Simulation summary

crystal & space group & system & functional & result \\
\hline
magnesium boride (Mg2B) & P-3m1, #164 & (0001) facet, top layer Mg, then Mg, Mg and 2 B and, on the other side, top layer Mg, then 2 B & r2SCAN & average surface energy of the two slab faces 0.74 J m⁻²; mean surface stress (f_xx + f_yy)/2 (tension positive) 1.2 N/m \\
(1 1 0) A15 Mo3Al surface & - & top layer Al, then Mo and, on the other side, top layer Mo, then Mo and Mo & r2SCAN & average surface energy of the two slab faces 3.05 J m⁻²; mean surface stress (f_xx + f_yy)/2 (tension positive) 3.6 N/m \\
scandium copper oxide (Sc3CuO) & Cmcm, #63 & (0 0 1) facet, top layer ScCu, then Sc and, on the other side, top layer Sc, then O & r2SCAN & average surface energy of the two slab faces 1.56 J m⁻²; mean surface stress (f_xx + f_yy)/2 (tension positive) 0.8 N/m \\
copper silicide (CuSi64) & R-3m, #166 & (11-20) facet, top layer CuSi16, then 16 Si and, on the other side, top layer 16 Si, then 16 Si and 16 Si & r2SCAN & average surface energy of the two slab faces 1.65 J m⁻²; mean surface stress (f_xx + f_yy)/2 (tension positive) 0.4 N/m \\
calcium manganese copper germanide (Ca2Mn3CuGe4) & P-4m2, #115 & (1 0 1) facet, top layer 2 Ca, then MnCu and, on the other side, top layer 2 Mn, then 2 Ge & r2SCAN & average surface energy of the two slab faces 1.24 J m⁻²; mean surface stress (f_xx + f_yy)/2 (tension positive) 0.2 N/m \\
Ho2Pd2In intermetallic & P4/mbm, #127 & (1 0 0) facet, top layer In, then Pd and, on the other side, top layer Pd, then Ho & r2SCAN & average surface energy of the two slab faces 1.35 J m⁻²; mean surface stress (f_xx + f_yy)/2 (tension positive) 0.7 N/m \\
vanadium molybdenum oxide (V3MoO6) & R3, #146 & (0001) facet, top layer V, then 3 O and Mo and, on the other side, top layer V, then 3 O and V & r2SCAN+U & average surface energy of the two slab faces 1.51 J m⁻²; mean surface stress (f_xx + f_yy)/2 (tension positive) -1.6 N/m \\
(1 1 0) L12 Cu3Al surface & Pm-3m, #221 & top layer 2 Cu, then CuAl and, on the other side, top layer CuAl, then 2 Cu & r2SCAN & average surface energy of the two slab faces 1.81 J m⁻²; mean surface stress (f_xx + f_yy)/2 (tension positive) 1.4 N/m \\
CuHgInTe3 & Cm & (20-1) surface, ending in Te over Cu and, on the other side, ending in Hg over Te & r2SCAN+rVV10 & average surface energy of the two slab faces 0.47 J m⁻²; mean surface stress (f_xx + f_yy)/2 (tension positive) 0.3 N/m \\
zirconium titanium palladium arsenide (Zr2TiPd4As4) & Pm, #6 & (0 0 1) facet, top layer a half-occupied layer of As, then Zr and, on the other side, top layer a half-occupied layer of As, then Pd, Pd, As and Ti & r2SCAN & average surface energy of the two slab faces 1.38 J m⁻²; mean surface stress (f_xx + f_yy)/2 (tension positive) 0.6 N/m \\
(0001) 4Hc-TaSe2 surface & - & top layer Se, then Ta & r2SCAN+rVV10 & average surface energy of the two slab faces 0.19 J m⁻²; cleavage energy E_cl 24.1 meV Å⁻²; mean surface stress (f_xx + f_yy)/2 (tension positive) 0.0 N/m \\
manganese cobalt boride (Mn3Co20B6) & Fm-3m, #225 & (1 1 1) facet, top layer Co, then MnCo6 and, on the other side, top layer Mn, then 3 B & r2SCAN & average surface energy of the two slab faces 2.37 J m⁻²; mean surface stress (f_xx + f_yy)/2 (tension positive) 2.2 N/m \\